Calculated properties

At the DFT-r2SCAN level, Na3AlOs2Si2O12 in I41/acd shows a net magnetic moment μ of 0.0 μ_B/atom.